{"compound": "Cd₅Hg₂Te₇", "space_group": "Cm", "system": "neutral vacancy on the mercury sublattice (site 1 of 2), relative to the pure elements, supercell of 42 atoms", "method": "PET-OMat-S (machine-learned potential)", "ΔEf [eV]": 1.5}
{"compound": "Cr3Co", "space_group": "Cmcm", "system": "(001) surface, 6.0 Å film", "method": "MEAM (force field)", "surface formation energy [J/m2]": 1.9}
{"compound": "RuNi2Cu", "space_group": "R3m", "system": "(11-20) surface, 3.8 Å film", "method": "DFT (PBEsol)", "electron spin polarization in an energy window around EF [%]": -42.57, "highest spin magnetic moment among all atomic sites [μ_B]": 0.629}
{"compound": "MnSnSb₂O₈", "space_group": "Cmmm", "system": "neutral manganese on the antimony site, 24-atom supercell", "method": "HISS", "remark": "not the ground state", "net spin magnetic moment per cell [μ_B]": 12, "highest spin magnetic moment among all atomic sites [μ_B]": 4.152}
{"compound": "In₅N₂P₃", "space_group": "Cm", "system": "(010) facet, t_film = 7.8 Å", "method": "r²SCAN+D4", "calculated minimum direct band gap [eV]": 1.129}
{"compound": "ZnGaAlSe₃Te", "space_group": "P1", "system": "antimony on the tellurium site, 1/5 substitution", "method": "DFT-LDA", "net spin magnetic moment per cell [μ_B]": 1, "highest spin magnetic moment among all atomic sites [μ_B]": 0.672}
{"compound": "InGaAs2", "space_group": "I-42d", "system": "(110) surface, 6.2 Å film", "lab value": "Ga0.5In0.5As (alloy, F-43m): band gap 0.72 eV (polycrystal, 300 K, direct, n = 5e16 to 2.5e18 cm-3, photoconductivity)", "method": "HSE06 hybrid DFT", "calculated minimum direct band gap [eV]": 1.347}
{"compound": "CaY₆Se₈", "space_group": "Fm3̄m", "system": "neutral vacancy on the yttrium sublattice, relative to the pure elements, supercell of 60 atoms", "method": "r²SCAN+rVV10", "remark": "doubtful", "ΔEf [eV]": 1.3}
{"compound": "Ga₂Al₂AsSb₃", "space_group": "Cm", "system": "neutral gallium on the antimony site (site 6 of 6), 48-atom supercell", "method": "MS0", "calculated energy of the lowest unoccupied state relative to the highest occupied state [eV]": 0.000}
{"compound": "Ba₂Zr₆O₁₃", "space_group": "C2/m", "system": "neutral barium on the zirconium site (site 2 of 3), 42-atom supercell", "method": "mBEEF", "average DOS within approximately ±0.4 eV of the Fermi level [states/eV per atom]": 0.091}
{"compound": "Sr5In3", "space_group": "Fmmm", "system": "Sn substituting for In (site 1 of 3), 1 in 12", "method": "HSE06 hybrid DFT", "energy of substitution [eV]": -0.8}
{"compound": "Zr₂FeIn", "system": "thin film exposing the (110) face, ~9 Å thick, indexed on the ordered crystal's axes, outermost In replaced by Sn", "method": "BEEF-vdW", "average DOS within approximately ±0.2 eV of the Fermi level [states/eV per atom]": 0.686}